DFT results

compound, space group, system, theory, remark, result
Sc3PtZn2, P-3m1, (20-21) surface, DFT (r2SCAN), -, work function 3.39 eV
Ca3SeF4, R-3m, (10-17) facet, DFT (r2SCAN), -, surface energy 0.54 J/m²
Ti2Co2In, P4/mbm, -, DFT (r2SCAN), -, volume 14.7 Å³ per atom
Hf4S5, Amm2, no spin, r2SCAN+rVV10, -, calculated band gap 0.00 eV
Zn2FeScO5, Pmc21, -, r2SCAN+U, -, net magnetic moment 0.00 μB per atom
Mn5Si3-type Nb5Si3, -, (11-22) facet, DFT (r2SCAN), -, work function 4.12 eV
TiW2Co, Fm-3m, (311) facet, DFT (PBEsol), -, surface energy 2.63 J/m²
LaBiO2, Cmcm, -, r2SCAN+rVV10, -, net magnetic moment 0.00 μB per atom
Ni5SnF12, I41md, -, r2SCAN+U, -, largest atomic moment 1.76 μB; magnetisation 0.00 T; lead of parallel spins over the best other order -20 meV per magnetic atom
Y2Sc2ZrP3, P21/m, -, r2SCAN+rVV10, -, formation energy -1.23 eV per atom
ordered FeSn0.5Ge0.5, P6/mmm, -, DFT (r2SCAN), -, net magnetic moment 0.01 μB per atom
InMo3N5, Cmcm, -, DFT (r2SCAN), the magnetic order is undecided, net magnetic moment 0.11 μB per atom
ZnGaPO, P21, -, r2SCAN+rVV10, -, volume 15.9 Å³ per atom
Mn2ZrGa, Fm-3m, -, DFT (r2SCAN), -, largest atomic moment 3.41 μB; magnetisation 1.06 T; size of the spin polarisation at Fermi level 21 %; lead of parallel spins over the best other order 58 meV per magnetic atom
Sc2Zr4O8Se2S, P3m1, -, r2SCAN+rVV10, -, shear modulus 45 GPa; Young's modulus 116 GPa
Cu4OI2, P-1, -, r2SCAN+rVV10, -, volume 21.0 Å³ per atom
Lu2Fe9Ga, P-6m2, (11-22) facet, DFT (r2SCAN), -, work function 4.07 eV
hexagonal MnNiGa, -, (10-12) facet, DFT (r2SCAN), -, work function 4.52 eV
Ti12Cr12C5, F-43m, -, DFT (r2SCAN), -, formation energy -0.23 eV per atom
InAlNbTe5, P1, -, r2SCAN+rVV10, the magnetic order is undecided, net magnetic moment 0.12 μB per atom
Mg6CrO7, C2/m, -, DFT (r2SCAN), -, largest atomic moment 2.98 μB; magnetisation 0.00 T; lead of parallel spins over the best other order -236 meV per magnetic atom
TiV2C, P4/nmm, (112) facet, DFT (r2SCAN), -, surface energy 2.37 J/m²
Fe2HfSe4, C2/m, -, r2SCAN+rVV10, -, density 7.01 g/cm³; energy above competing phases 99 meV/atom; cohesive energy 4.69 eV/atom
ordered CuI0.75Br0.25, I-42m, -, derived from VASP (r2SCAN) and from the RPA on formation and cohesion (on r2SCAN's orbitals), -, excess of the RPA's formation energy over the functional's -0.11 eV per atom